Calculated properties

single Mo adatom at a close-packed step on Mo(110) with Bi in every other edge site by transition-state theory on r²SCAN+rVV10 (remark: this method missed its lab check on barriers; the adatom is metastable, as it's lower once it enters or rearranges the surface; the slab's magnetism may be an artefact; the added element's arrangement is assumed) → jump rate per path over the step edge to the lower terrace at 25 °C 1.6e-22 s⁻¹, jump rate per path over the step edge to the lower terrace at 100 °C 1.6e-15 s⁻¹, jump rate per path over the step edge to the lower terrace at 250 °C 1.5e-07 s⁻¹, jump rate per path over the step edge to the lower terrace at 400 °C 0.0040 s⁻¹
bare Pt(111), MoCl5 adsorbed on a full inhibitor layer of acetic acid (bound by AcOH → C2H3O2* + ½ H2; 7.2 per nm²), less one molecule per cell,, 1.67 nm² cell, gas at 10 Pa by transition-state theory on optB88-vdW//r²SCAN+rVV10 (remark: not checked against measurements; each molecule is taken to wait as the bound ion; the adsorbed precursor is ionized, so this holds only at about one per cell; with estimated vibrations) → log10 θ_mol,eq (fractional, non-reactive) at 400 °C -2.9
Ga on In's site with added H near the interface of amorphous HfO2 on amorphous In2O3, 3.1 Å into the amorphous In2O3 from interface 1 by DFT-r2SCAN (remark: one site in one model; this method missed its lab check) → equilibrium O-H bond length, charge state +3 0.985 Å, harmonic O-H stretch wavenumber, charge state +3 3369 1/cm, anharmonic O-H stretch wavenumber, charge state +3 3094 1/cm, harmonic O–²H stretching frequency, charge state +3 2453 1/cm, anharmonic O-D stretching frequency, charge state +3 2308 1/cm
the gas-phase reaction HN(CH3)2 + Si(OH)3(Si(OH)3) → SiH(OH)3 + Si(OH)3(N(CH3)2), second reactant: a molecular model of an oxygen vacancy, which is an Si-Si bond; surface modeled: silica by transition-state theory with Eckart tunneling on ωB97M-V//ωB97X-D3(BJ) (remark: not checked against measurements) → log10 of the high-pressure-limit rate constant (cm³ molecule⁻¹ s⁻¹) at 100 °C -23.3, log10 of the high-pressure-limit rate constant (cm³ molecule⁻¹ s⁻¹) at 200 °C -21.8, log10 of the high-pressure-limit rate constant (cm³ molecule⁻¹ s⁻¹) at 300 °C -20.7, log10 of the high-pressure-limit rate constant (cm³ molecule⁻¹ s⁻¹) at 400 °C -20.0
indium zinc oxide (amorphous, 1 In per 1 Zn), O atom (bonded to 2 In and 2 Zn at 1.92 to 2.36 Å), defect-free, quenched sample 1 by DFT-r2SCAN (remark: such values missed their lab check; a learned potential made the glass) → ¹⁷O quadrupole coupling constant (C_Q) 2.74 MHz, electric field gradient asymmetry parameter 0.89
single Cu atom adsorbed on the H-passivated Si(100)-2×1 surface with one H per dimer atom by rev-vdW-DF2 (remark: the same calculation in r2SCAN+rVV10 missed its lab check on barriers; the adatom is metastable, as it's lower once it enters or rearranges the surface; it may sink or react before it hops) → Ed (hopping, easiest direction) 0.238 eV
tantalum [Im-3m], Al replacing Ta at the peak of the γ-surface path for a 1/2[1-11] displacement on (110) by DFT-r2SCAN → QTAIM charge of Al in the site adjacent to the fault plane 0.00 e, dNN(Al), site closest to fault plane 2.821 Å, net atomic charge of Al from Bader analysis, far from the fault -0.07 e, Al nearest-neighbour distance far from the fault plane 2.882 Å, V_rel (far from the fault) -2.0 Å3
2H-WS2 (space group P63/mmc) with P replacing 2.08% of the S atoms (7.7×10²⁰ cm⁻³), bulk layered crystal, periodic array of neutral dopants, at the undoped r2SCAN+rVV10 lattice, no spin-orbit coupling by TASK on r²SCAN+rVV10 geometries (remark: the same calculation in HSE06 missed its lab check) → m*_opt (holes) 0.790 m₀, Drude plasma frequency 1.16 eV
Mg-Ti co-doped wurtzite AlN with 16.7% Mg and 16.7% Ti on the cation sites, stress-free, one quasi-random Al32Mg8Ti8N48 cell by DFT (LDA) (remark: the same calculation in r2SCAN+rVV10 missed its lab check) → εxx^∞ (x ⊥ c) 5.35, extraordinary component of the high-frequency dielectric tensor, E ∥ c 5.73
clean Ru(0001) surface, F atom (bonded to Si; one of 2 alike) of intact adsorbed SiF2, coverage 0.99 per nm² by r²SCAN ΔSCF on r²SCAN+rVV10 geometries (remark: its lab check passed, but had no case like this) → F 1s binding energy (referenced to the Fermi level, calibrated to one measured line) 685.13 eV
gas-phase reaction ZnH(OiPr) → ZnH2 + Me2CO by PBE0-D3(BJ) → size of the imaginary frequency along the reaction coordinate at the transition state 609 1/cm, transition-state C-H bond length (bond being broken) 1.698 Å, transition-state Zn-O bond length (bond being broken) 2.017 Å, transition-state Zn-H bond length (bond being formed) 1.645 Å
amorphous-phase InGaZnO4, In atom (neighbours O at 2.02, 2.08, 2.13, 2.25 and 2.30 Å; nearest metal Zn at 2.98 Å; 5.04 Å from the defect) at an O vacancy (charge +1; the missing O was bonded to 1 In, 1 Ga and 1 Zn; nearest metals Ga at 1.9 Å, Zn at 2.3 Å, In at 2.5 Å, Zn at 3.2 Å and In at 3.4 Å) by DFT-r2SCAN (remark: a learned potential made the glass; it may ionize in a larger cell; this form is never the stable one in HSE06) → s-projected atomic spin population (PAW sphere) 0.009 electrons, p-electron spin moment of the atom within its PAW sphere 0.004 electrons, d component of the site-projected spin magnetisation (PAW sphere) 0.001 electrons
initially bare Al(110), after adsorbing 8.9 H per nm², removal of one surface atom as AlH3(g), 0.90 nm² cell by RPBE//r²SCAN+rVV10 (remark: not checked against measurements; a rebuilt layer, which a real surface needn't reach; an upper bound) → removal energy at the easiest site found, with any ligands taken from the surface 0.93 eV
a-InGaZnO (In:Ga:Zn = 2:1:1), O atom (neighbours Zn at 2.00 Å (which has 4 O), Zn at 2.04 Å (4 O), In at 2.07 Å (4 O), In at 2.43 Å (5 O); 3.27 Å from the defect) at an O vacancy (charge +1; the missing O was bonded to 2 In and 2 Zn; nearest metals In at 2.1 Å, Zn at 2.2 Å, In at 2.3 Å, Zn at 2.5 Å and Zn at 3.5 Å) by LAK on r²SCAN geometries (remark: a learned potential made the glass; it may ionize in a larger cell; this form is never the stable one in HSE06) → s-projected atomic spin population (PAW sphere) 0.005 electrons, p-electron spin moment of the atom within its PAW sphere 0.066 electrons
gas-phase dissociative ionization e⁻ + 1,3,5-C6H3F3 → C6H3F2 (SMILES Fc1c[c]cc(F)c1) + F⁺ + 2 e⁻, parent molecule: 1,3,5-trifluorobenzene by ωB97M-V//ωB97X-D3(BJ) → thermochemical onset at 0 K 22.92 eV
the reaction TiCpCl3* + AlH3* → TiCpCl2* + AlH3Cl* on Al-terminated γ-TiAl(110) by r²SCAN+rVV10//rev-vdW-DF2 (remark: the same calculation in rev-vdW-DF2 missed its lab check; the energy of spin polarization is rev-vdW-DF2's; the path may rise further; only an estimate, as no saddle converged; the slab's lower magnetic state isn't used; further bonds break past the saddle) → activation energy relative to the separately adsorbed reactants 0.36 eV